According to TASK, carbon on the silicon site near the interface of nitrided SiO2 on 4H-SiC(11-20) (0.9 Å into the 4H-SiC from interface 1) (remark: one site in one model; shallow levels aren't counted) has a stable charge across the gap of 4H-SiC of 0.00 e.